Simulation summary

* a-In-Zn-O (cation ratio In:Zn = 5:1), In atom (bonded to 5 O; to 6 O without the defect; 3.75 Å from the defect) at an O vacancy holding two H (charge +2; as one H on metal and a hydroxyl; the missing O was bonded to 2 In and 1 Zn; nearest metals Zn at 1.9 Å, In at 2.3 Å, In at 2.5 Å, Zn at 2.7 Å and In at 3.4 Å): r²SCAN (remark: such values missed their lab check, which had only other elements; a learned potential made the glass) indium-115 quadrupolar coupling C_Q 189 MHz, η (EFG) 0.23
* a-In-Ga-O (cation ratio In:Ga = 2:1), In atom (bonded to 6 O; 2.69 Å from the defect) at two interstitial H from a split H2 (charge 0; as one H on metal and a hydroxyl; the metals nearest to either H are In at 1.7 Å, Ga at 2.5 Å, In at 2.7 Å, In at 2.8 Å and In at 3.0 Å): LAK on r2SCAN geometries (remark: such values missed their lab check, which had only other elements; a learned potential made the glass) indium-115 quadrupolar coupling C_Q 157 MHz
* amorphous In-Zn oxide (In:Zn = 2:1), In atom (bonded to 6 O; 3.86 Å from the defect) at interstitial H (charge -1; as a hydroxyl; nearest metals Zn at 2.5 Å, Zn at 2.6 Å, In at 2.7 Å, In at 2.8 Å and In at 2.9 Å): r²SCAN (remark: such values missed their lab check, which had only other elements; a learned potential made the glass; metals trap two of the electrons, and in HSE06 such forms are almost never as stable as charge +1; includes a lasting rearrangement of the glass) indium-115 quadrupolar coupling C_Q -196 MHz, η (EFG) 0.80
* a-In-Ga-O (cation ratio In:Ga = 1:1), In atom (bonded to 5 O; 3.98 Å from the defect) at an O vacancy with one H 3.7 Å away (charge -1; as H on metal; the missing O was bonded to 1 In and 2 Ga; the metals nearest to the vacant site are In at 1.5 Å, In at 2.0 Å, In at 2.4 Å, In at 3.3 Å and Ga at 3.3 Å): r²SCAN (remark: such values missed their lab check, which had only other elements; a learned potential made the glass; it may ionize in a larger cell; metals trap two of the electrons, and in HSE06 such forms are almost never as stable as charge +1) indium-115 quadrupolar coupling C_Q -203 MHz, η (EFG) 0.85
* a-In-Ga-O (cation ratio In:Ga = 3:1), In atom (bonded to 5 O; to 6 O without the defect; 3.20 Å from the defect) at interstitial H (charge +1; as a hydroxyl; nearest metals Ga at 2.5 Å, In at 2.5 Å, In at 2.6 Å, In at 2.6 Å and In at 3.1 Å): HSE06 on r2SCAN geometries (remark: such values missed their lab check, which had only other elements; a learned potential made the glass) indium-115 quadrupolar coupling C_Q 360 MHz